Computed values

According to DD-RSH-CAM, Pd_i in HfSiO4 (I41/amd) has a distance from the Pd atom to its nearest neighbour, O (charge +4) of 1.93 Å, a distance from the Pd atom to its nearest neighbour, O (charge +3) of 1.93 Å, a distance from the Pd atom to its nearest neighbour, O (charge +2) of 2.05 Å, a distance from the Pd atom to its nearest neighbour, O (charge +1) of 2.03 Å, a distance from the Pd atom to its nearest neighbour, O (charge 0) of 2.08 Å and a distance from the Pd atom to its nearest neighbour, Si (charge -2) of 2.20 Å.
According to HSE06, Pd_Y in rhombohedral YOF (remark: this charge state isn't settled) has a distance from the Pd atom to its nearest neighbour, O (charge +3) of 1.88 Å and a displacement of the Pd atom from the lattice site (charge +3) of 0.29 Å.